Computed values

* ordered Ga₀.₄Al₀.₆Sb₀.₂P₀.₈ [Cm, monoclinic]: DFT-HSE06 computed E_g 1.41 eV
* TaVN(112̄0) [P3m1, trigonal], 4.5 Å thin film: DFT-HSE06 (remark: doubtful: it includes the strain energy of another functional's geometry) specific surface energy 2.84 J/m^2
* Cu2CdSiS2Te2 [C2], As substituting for Te, 1 in 8: DFT (LDA) computed widest gap in the density of states around E_F 0.551 eV, computed energy of the lowest unoccupied state relative to the highest occupied state 0.000 eV
* Ti₂Ta₂Ru₃Cu [R3m, rhombohedral]: MACE-MPA-0 (machine-learned potential) elastic modulus C44 11.03 GPa, polycrystalline Poisson's ratio ν (Hill average) 0.438, longitudinal wave velocity of the polycrystalline aggregate 4.408 km/s, S-wave velocity of the polycrystalline material 1.466 km/s, Θ_D (elastic) 200.5 K
* Mg₃LaY₂Ag₃ [Amm2, orthorhombic]: HSE12 computed E_g 0.00 eV
* Mo₂Mn₂VCo [C2/m, monoclinic]: DFT-HSE06 Θ_D (elastic) 484.1 K
* BaCo2N2 [I4/mcm], (101) surface, 5.0 Å film: WC electron work function 2.71 eV
* Li₃SbO₄ [P2/c, monoclinic], S(O) defect (6-fold site), doped with 4.17% sulfur: DFT-HSE06 computed widest gap in the density of states around E_F 3.825 eV, computed energy of the lowest unoccupied state relative to the highest occupied state 3.825 eV
* Cu₂CdSnSe₂Te₂ [Fmm2, orthorhombic], Ag(Cu) defect, substitution level 1/8: DFT-r2SCAN D(E) averaged from about 0.4 eV below to about 0.4 eV above E_F 0.123 states/eV per atom
* CaNi₂In₂ [I4/mmm, tetragonal]: SevenNet-l3i5 (machine-learned potential) bulk modulus K 78 GPa
* InGa6P2As5 [Cm], neutral Ga vacancy (site 6 of 6), 42-atom cell, from the pure elements: r2SCAN+D3(BJ) (remark: doubtful) defect formation energy 3.77 eV
* ilmenite-type LiNbO₃ [R3̄, rhombohedral], Sn(Li) defect, substitution level 1/8: DFT-PBEsol total spin magnetic moment of the cell 1 μ_B, maximum site-projected spin moment 0.223 μ_B
* ScAu₅(101̄0) [P6̄2m, hexagonal], 17.3 Å thin film: PET-OMAD-S (machine-learned potential) specific surface energy 1.20 J/m^2
* MoCoGe₄(010) [Pmc2₁, orthorhombic], 16.1 Å thin film: DFT-r2SCAN D(E) averaged from about 0.2 eV below to about 0.2 eV above E_F 0.538 states/eV per atom
* TiTa₂NbC₄ [P4/mmm, tetragonal], neutral Nb(Ti) defect, vs. pure elements, 32 atoms/cell: DFT-r2SCAN defect formation energy 0.96 eV
* zinc blende LiCl, neutral V(Cl) defect, Cl-rich limit, 54-atom supercell: DFT-PBEsol defect formation energy 4.66 eV
* Hf2Au2In [P42/mnm], Pb substituting for In, 1 in 8: DFT-r2SCAN substitution energy 0.89 eV
* Zr5Pt [Cmmm]: DFT-r2SCAN D(E) averaged from about 0.4 eV below to about 0.4 eV above E_F 1.046 states/eV per atom
* Nb3Ni2 [I4/mmm]: DFT-PBEsol wavenumber of the lowest-lying optical phonon at the Brillouin zone centre (negative if imaginary) 110.1 1/cm
* FeF₂ [Pa3̄, cubic], neutral V(Fe) defect, periodic cell with 24 atoms: DFT-PBEsol average outward displacement of the defect's nearest neighbors 0.262 Å, maximum displacement of a host atom from its unrelaxed position 0.266 Å
* TiHf₂TaSe₈ [P2/m, monoclinic], Bi(Hf) defect (site 1 of 2), substitution level 1/4: PET-OMat-S (machine-learned potential) (remark: doubtful: it includes the strain energy of another functional's geometry) substitution energy 4.22 eV
* Y₂Ir₄CuP₃ [P4̄m2, tetragonal], neutral V(Y) defect, vs. pure elements, 40 atoms/cell: PET-MAD-S 1.6 (machine-learned potential) defect formation energy 4.45 eV
* TiSe₃ [P2₁/m, monoclinic], Te(Se) defect (site 3 of 3), substitution level 1/24: HSE06+D3(BJ) computed widest gap in the density of states around E_F 0.223 eV, computed energy of the lowest unoccupied state relative to the highest occupied state 0.223 eV
* V₄MoIr₅(101) [P4/mmm, tetragonal], 5.4 Å thin film: DFT-HSE06 D(E) averaged from about 0.2 eV below to about 0.2 eV above E_F 0.584 states/eV per atom
* PdAu₃In₂(100) [C2/m, monoclinic], 17.8 Å thin film: DFT-PBEsol D(E) averaged from about 0.2 eV below to about 0.2 eV above E_F 0.330 states/eV per atom
* Cs₂PtH₄(100) [P4₂/mnm, tetragonal], 12.2 Å thin film: HSE12s (remark: doubtful: it includes the strain energy of another functional's geometry) specific surface energy 0.17 J/m^2
* ZrAuCu₂Ni₂ [Imm2, orthorhombic]: DFT-r2SCAN formation energy per atom -0.36 eV/atom
* HfPd2Cu [Pmmn], (100) surface, 4.5 Å film: r2SCAN+SOC D(E) averaged from about 0.2 eV below to about 0.2 eV above E_F 0.422 states/eV per atom
* Ni₅Si₂ [Cccm, orthorhombic]: r2SCAN-L (remark: doubtful: it includes the strain energy of another functional's geometry) formation energy per atom -0.39 eV/atom; vs lab value: Ni5Si2 (P321): formation enthalpy -302 kJ/mol (298 K)
* Fe₆GaSi [P4/mmm, tetragonal]: DFT-PBEsol D(E) averaged from about 0.4 eV below to about 0.4 eV above E_F 0.951 states/eV per atom, near-E_F spin polarization -3.52 %, maximum site-projected spin moment 2.541 μ_B
* Ti₂VC [P6₃/mmc, hexagonal], neutral vanadium-on-titanium antisite defect, periodic cell with 32 atoms: DFT-r2SCAN (remark: doubtful: the cells may differ in a second way, such as a distortion that only some of them made, so their differences needn't come from the stated change) maximum displacement of a host atom from its unrelaxed position 0.189 Å
* Ti3AuH3 [Pm-3n]: DFT-r2SCAN lattice parameter a 5.269 Å